{"compound": "YbGd2In3", "space_group": "P-3m1", "method": "AM05+U", "remark": "4f moments left out", "electronic DOS in a window of about ±0.4 eV centered on the Fermi energy [states/eV per atom]": 0.587, "electron spin polarization in an energy window around EF [%]": 5.80, "largest local spin magnetic moment μ_spin [μ_B]": 6.996}
{"compound": "Nb5CrCN5", "space_group": "Pm", "system": "Ta_{Nb} (site 2 of 5), 1/10 substitution", "method": "PBEsol+DMFT", "remark": "not the ground state", "max. long-lived d moment (PM state) [μ_B]": 2.937, "maximum equal-time d-shell moment [μ_B]": 3.197}
{"compound": "Ta3Nb8", "space_group": "C2/m", "system": "neutral Nb vacancy (next to 7 Nb and 1 Ta), 33-atom cell", "method": "GGA-PBEsol", "electronic DOS in a window of about ±0.4 eV centered on the Fermi energy [states/eV per atom]": 1.317}
{"compound": "H4CrO2Cl2", "space_group": "C2/m", "method": "HSE", "remark": "not the ground state", "calculated largest gap near EF [eV]": 3.549, "calculated E_LUMO − E_HOMO [eV]": 3.549, "largest local spin magnetic moment μ_spin [μ_B]": 3.291}
{"compound": "MgNi6In5 (100) surface", "space_group": "C2/m", "system": "19.6 Å thin film", "method": "EV93", "electronic DOS in a window of about ±0.2 eV centered on the Fermi energy [states/eV per atom]": 0.554}
{"compound": "Pb3Sn2S2Se3", "space_group": "R3m", "system": "Bi_{S} (next to 6 Pb), 1/8 substitution", "method": "GGA-PBEsol", "remark": "doubtful", "substitutional energy [eV]": 1.99}
{"compound": "Na5AsO4Te", "space_group": "P4/nmm", "method": "GGA-PBEsol", "single-crystal elastic constant C44 [GPa]": 16.25, "maximum phonon frequency at Γ (simulation cell) [cm⁻¹]": 812.7, "polycrystalline Poisson's ratio ν (Hill average)": 0.299, "vL (polycrystal) [km/s]": 4.215, "transverse sound velocity vt of the polycrystalline aggregate [km/s]": 2.259, "Debye temperature derived from elastic moduli [K]": 276.4}
{"compound": "Zr4RuPd", "space_group": "P4/mmm", "system": "neutral Pd vacancy, 24-atom cell, from the pure elements", "method": "r²SCAN", "defect formation energy [eV]": 2.30}
{"compound": "NiCu3 (100) surface", "space_group": "I4/mmm", "system": "3.6 Å thin film", "method": "WC", "work function [eV]": 4.88}
{"compound": "ordered Na1.5Li0.5MnBr2Cl2", "space_group": "Pm", "method": "SCAN", "remark": "doubtful: it includes the strain energy of another functional's geometry", "mixing energy relative to Li2MnBr2Cl2 and Na2MnBr2Cl2 in the Pmm2 structure [meV atom⁻¹]": 3.282}
{"compound": "Na2NiO2", "space_group": "Cmc21", "system": "Ga substituting for Ni, 1 in 6", "method": "EV93", "total magnetization of the cell [μ_B]": 1.006, "largest local spin magnetic moment μ_spin [μ_B]": 0.407}
{"compound": "Ti7CN6", "space_group": "C2/m", "system": "V_{N}^{0} (site 1 of 3), simulation box of 42 atoms", "method": "r²SCAN+D3(BJ)-ATM", "electronic DOS in a window of about ±0.4 eV centered on the Fermi energy [states/eV per atom]": 0.387}
{"compound": "GdSI", "space_group": "Pmmn", "system": "sheet, 1 layer", "method": "HSE06+D3(BJ)", "remark": "doubtful: it includes the strain energy of another functional's geometry", "heat of formation [eV atom⁻¹]": -2.12}
{"compound": "RbCO2", "space_group": "Pbam", "method": "r²SCAN+D3(BJ)", "heat of formation [eV atom⁻¹]": -1.72}
{"compound": "Ca2Bi3", "space_group": "C2/m", "system": "(010) surface, 9.0 Å film", "method": "HSE", "electronic DOS in a window of about ±0.2 eV centered on the Fermi energy [states/eV per atom]": 0.411}
{"compound": "Nb3ZnMg2", "space_group": "P4/mmm", "method": "r²SCAN", "a [Å]": 2.817, "unit-cell parameter c [Å]": 13.55, "calculated density [g/cm³]": 6.060, "⟨dNN⟩ [Å]": 2.807, "mean separation ⟨d⟩ between magnesium and its 12 closest neighbors [Å]": 3.023}
{"compound": "Ca2Rh3P", "space_group": "R-3m", "system": "Pd_{Rh}, 1/12 substitution", "method": "GGA-PBEsol", "substitutional energy [eV]": -0.25}
{"compound": "rhenium ditelluride (ReTe2)", "space_group": "P-1", "system": "two-dimensional structure, 1 monolayer", "method": "rVV10", "cleaving energy [J m⁻²]": 0.43}
{"compound": "TiTa5Nb2", "space_group": "I4/mmm", "system": "Nb_{Ta}^{0} (next to 8 Ta), simulation box of 32 atoms", "method": "r²SCAN", "electronic DOS in a window of about ±0.4 eV centered on the Fermi energy [states/eV per atom]": 1.350}
{"compound": "cesium borohydride (CsBH4)", "space_group": "F-43m", "system": "(001) face, 7.2 Å thin film", "method": "GGA-PBEsol", "surface energy σ [J m⁻²]": 0.09}
{"compound": "Sn2AsTe", "space_group": "P-3m1", "system": "Se substituting for Te (site 2 of 2), 1 in 9", "method": "PET-OMAD-S (machine-learned potential)", "substitutional energy [eV]": -0.24}
{"compound": "La2CuZn4Ga3", "space_group": "C222", "system": "In substituting for Zn (site 3 of 3), 1 in 12", "method": "r²SCAN", "a [Å]": 6.070, "b-axis length [Å]": 6.092, "unit-cell parameter c [Å]": 10.54, "⟨dNN⟩ (dopant site, 5-fold coordination) [Å]": 2.711, "per-atom volume change ΔV/V0 [%]": 1.632}
{"compound": "TiGa (001) surface", "space_group": "I4_1/amd", "system": "4.8 Å thin film", "method": "r²SCAN", "work function [eV]": 4.01}
{"compound": "Fe7CoB4", "space_group": "Amm2", "system": "Cr_{Fe} (site 2 of 5), 1/21 substitution", "method": "BEEF-vdW", "electronic DOS in a window of about ±0.4 eV centered on the Fermi energy [states/eV per atom]": 0.788, "electron spin polarization in an energy window around EF [%]": -24.08, "total magnetization of the cell [μ_B]": 41.87, "largest local spin magnetic moment μ_spin [μ_B]": 2.217}
{"compound": "Ca2SnTe3 (10-10) surface", "space_group": "P-3m1", "system": "11.6 Å thin film", "method": "r²SCAN", "ionisation energy [eV]": 3.81}
{"compound": "SbVO4", "space_group": "I4_1md", "system": "Vac_{O}^{0} (next to 2 Sb and 1 V), simulation box of 24 atoms", "method": "r²SCAN", "total magnetization of the cell [μ_B]": 6.023, "largest local spin magnetic moment μ_spin [μ_B]": 1.570}
{"compound": "HfPtPd2", "space_group": "Cmcm", "method": "HSE", "electronic DOS in a window of about ±0.2 eV centered on the Fermi energy [states/eV per atom]": 0.202}
{"compound": "Ru4Ag2Cu5Ni", "space_group": "Cm", "method": "PET-OMat-S (machine-learned potential)", "heat of formation [eV atom⁻¹]": 0.44}
{"compound": "Ca3Cu2Ni2As4", "space_group": "P-3m1", "system": "Cu_{As}^{0} (4-fold site), simulation box of 33 atoms", "method": "HSE", "electronic DOS in a window of about ±0.4 eV centered on the Fermi energy [states/eV per atom]": 0.265}
{"compound": "Pd3Ge4 (11-20) surface", "space_group": "R-3m", "system": "5.9 Å thin film", "method": "r²SCAN", "electronic DOS in a window of about ±0.2 eV centered on the Fermi energy [states/eV per atom]": 0.390}
{"compound": "BaZn2InSn", "system": "(100) film, about 9 Å thick (on the ordered crystal's own axes)", "method": "GGA-PBEsol", "a [Å]": 4.650, "b-axis length [Å]": 11.32, "⟨dNN⟩ [Å]": 2.862, "thickness between the outermost atoms [Å]": 7.248}
{"compound": "Sr2NiCuP2 (11-20) surface", "space_group": "P-6m2", "system": "5.9 Å thin film", "method": "r²SCAN", "surface energy σ [J m⁻²]": 1.10}